DFT results

compound	case	method	remark	energy of the transition state with respect to the separated reactants [eV]	transition-state energy relative to the adsorbed state [eV]	adsorbed-product state energy with respect to the isolated reactants [eV]	net reaction energy with reactants and products at infinite separation [eV]
amorphous SiO2 with 4.1 OH per nm²	reaction Ru(dmbd)(CO)3 → Ru(dmbd)(CO)2* + CO (Ru(dmbd)(CO)3 = tricarbonyl(2,3-dimethylbutadiene)ruthenium) at a full inhibitor layer of bis(dimethylamino)dimethylsilane (bound by SiMe2(NMe2)2 + H* → SiC4H12N* + C2H7N; 2.1 per nm²), 1.45 nm² cell	r2SCAN+rVV10	not checked against measurements; one patch of a glass that a learned potential made; the slab has a lower form	1.40	2.14	1.17	1.34